| formula | space group | case | functional | calculated band gap [eV] |
|---|---|---|---|---|
| CrPtAs | P-62m, no. 189 | lattice fixed to that of CrNiAs | r²SCAN | 0.00 |